* La$_3$AsSe$_3$ (R3c, rhombohedral): r²SCAN+rVV10 modulus of elasticity in shear 39 GPa, modulus of elasticity in tension 98 GPa
* aluminum molybdenum oxide (AlMoO$_5$) (C2/c, monoclinic): r²SCAN+U modulus of elasticity in shear 36 GPa, modulus of elasticity in tension 86 GPa
* TiMo2B2 (P4/mbm), (201) surface, slab: large: BEEF-vdW, on RPBE's structures ΔE$_{ads}$ of C* (DFT, BEEF-vdW) 1.57 eV, ΔE$_{ads}$ of O* (DFT, BEEF-vdW) -1.77 eV, ΔE_C* − ΔE_O* from BEEF-vdW 3.34 eV
* strontium lead copper sulfide (Sr$_2$Pb$_5$Cu$_2$S$_8$) (P-1, triclinic): r²SCAN ionisation energy of a hydrogen-like donor 0.4 meV, effective Bohr radius of a hydrogenic donor 155.9 Å, static relative permittivity ε$_r$ screening a point charge 111.8
* Ca$_6$Ga$_2$As$_2$Se$_5$ (P6$_3$/mmc, hexagonal), point defect Vac$_\text{Se}^{0}$, Se-rich: r²SCAN+rVV10 formation enthalpy 5.1 eV
* InGaAs2 (Pna21): r²SCAN+rVV10 net spin moment 0.0 Bohr magnetons per atom
* CrSnTe2 (R-3m), interstitial H: r²SCAN+rVV10 binding energy of a single interstitial H atom -1.01 eV, lattice volume expansion due to a single hydrogen interstitial 9.3 Å³, change in total magnetic moment of the cell on adding one H atom -0.92 μB
* ruthenium zinc silicide (Ru$_4$Zn$_2$Si$_3$) (I4/mmm, tetragonal), (0 0 1) slab: RPBE (remark: on (001), next to Zn) RPBE activation energy for H$_2$ dissociation from the gas phase 1.55 eV, RPBE energy of the H$_2$ dissociation transition state relative to the gas-phase molecule and clean surface 1.55 eV
* Li3NiFeSc3O8 (C2): r²SCAN+U theoretical energy gap 2.8 eV
* Cs8LiZn10AsS16 (P1): HSE06 theoretical energy gap 3.1 eV
* (1 1 -1)-oriented CuAsF$_6$ surface (C2/m, monoclinic): r²SCAN surface formation energy 0.1 J m⁻²
* NaSr$_4$GdYAl(BO$_3$)$_6$ (P1, triclinic): r²SCAN modulus of elasticity in shear 43 GPa, modulus of elasticity in tension 110 GPa